| Compound | Symmetry | Functional | Remark | ΔE<sub>mix</sub> vs. Pm-3m KTaO<sub>3</sub> and Pm-3m KNbO<sub>3</sub> [meV/atom] |
|---|---|---|---|---|
| K<sub>2</sub>TaNbO<sub>6</sub> | Fm-3m | PW91 | doubtful: the cell and its end members may not have kept one structure | 0.423 |